DFT results

[hybrid DFT (HSE06)] monoclinic HfO2, lanthanum-fluorine pair (La_Hf–F_i): metastable transition level above valence band (-1/-2) = 1.57 eV, metastable transition level below conduction band (-1/-2) = 4.12 eV